Simulation summary

CuAl5 (space group P-3m1), Ge substituting for Al (site 3 of 3), 1 in 20 by DFT-LDA -> density of electronic states g(E) within roughly 0.4 eV on either side of the Fermi level 0.388 states/eV per atom
Ti$_3$Se$_4$ (space group P6$_3$/m), Re$_{Ti}$ defect, sublattice concentration 1/12 by GGA-PBEsol -> density of electronic states g(E) within roughly 0.4 eV on either side of the Fermi level 0.575 states/eV per atom